When InGa3Se2S2 (P3m1) (external pressure of 1.5 GPa) is calculated with PBE+D3(BJ), the computed bandgap is 1.0 eV.
When Ti2SiGe (Pmma) (+4.5% (100) biaxial strain) is calculated with PW91, the cell volume per atom is 19 Å3/atom.